DFT results

Calculations on the aqueous cleavage of the Zr-O bond of Zr(OH)3-OZr(OH)3 (a cluster model of ZrO2) by OH⁻ (4 further explicit waters, etchant at 1 mol/L, hydrolysis) with r2SCAN-D4/SMD//B3LYP-D4 (remark: this method missed its lab check; the change with temperature is unreliable; the metal has fewer neighbors than in many solids, so may react far more easily than its film; the metal may hold too few waters; ωB97M-V's barriers on metals are below measured ones; forms with a further bridge, which can be much lower, were left out) yield a log10(k_Eyring/s⁻¹) per bond at 80 °C with 1 mol/L etchant of 7.0.